Computed values

When spinel zinc indate [Fd-3m] (under biaxial strain of +1% in the (001) plane) is calculated with HSE06@PBE, the calculated smallest direct gap is 2.579 eV.
When PbSn4Si3 [Pmm2] is calculated with PET-OMat-S (machine-learned potential), the formation energy is 0.20 eV/atom.
When ordered Mg0.5Zn0.5 [P6_3/mmc] (under biaxial strain of +2% in the (0001) plane) is calculated with CHGNet 0.3.0 (machine-learned potential), the volume is 18.5 Å³/atom.
When ordered BaZr0.5Ti0.5O3 [P4/mmm] is calculated with r2SCAN, the volume is 13.8 Å³/atom.
We ran PBE on Zn3CaO4 [Amm2] and found that its volume is 14.2 Å³/atom.
We ran PET-OMat-S (machine-learned potential) on ordered MnZr0.5Ti0.5O3 [R3] and found that its lowest optical phonon at the zone centre (negative if imaginary) is 145.2 cm⁻¹.
When cubic zinc telluride ((001) plane strained biaxially by +2%, remaining dimensions unchanged) is calculated with SevenNet-0 (machine-learned potential), the energy relative to the unstrained cell is 6.515 meV/atom and the mean in-plane stress, positive in tension is 1.695 GPa.
We ran PBEsol on SrSnO3 [Imma] (-4.5% biaxial strain in the (001) plane, other dimensions held) (remark: without LO-TO splitting) and found that its highest zone-center phonon is 834 cm-1.
We ran PBEsol on NbTiO4 [I-4m2] (uniaxial [110] strain of -0.8%) and found that its volume is 12.1 Å³/atom.
When Cd2ZnTe3 [Cmc21] (+2% biaxial strain in the (010) plane, other dimensions held) is calculated with PBEsol (remark: doubtful), the energy relative to the unstrained cell is 6.960 meV/atom.
We ran PBE on TaNb [P4/nmm] (P4/nmm order with 25% unlike pairs) and found that its volume is 18.2 Å³/atom.
Experimentally, W0.50Ta0.50Se2 (alloy, CdCl2 type, R-3m) has a density of 8.999 g/cm³ (powder, X-ray density). We ran PBE+D3(BJ) on TaWSe4 [P-6m2] and found that its density is 9.146 g/cm³, its mean distance to the nearest neighbour is 2.565 Å, its lattice constant a is 3.353 Å, its lattice constant c is 12.69 Å and its mean distance from the W site to its 6 nearest neighbours is 2.549 Å.
When ordered AlP0.25As0.5Sb0.25 [Pm] is calculated with PBE+D3(BJ), the calculated band gap is 0.69 eV.
When anatase-type zirconium(IV) oxide ((001) plane strained biaxially by +2%, remaining dimensions unchanged) is calculated with PBEsol, the energy relative to the unstrained cell is 14.02 meV/atom and the mean in-plane stress, positive in tension is 7.920 GPa.
When tin(IV) oxide [P6_3/mmc] is calculated with LDA (remark: doubtful), the hole mass (harmonic mean over directions) is 3.334 m_e.
We ran SevenNet-0 (machine-learned potential) on Zr2PbCaO6 [Pmm2] and found that its volume is 14.9 Å³/atom.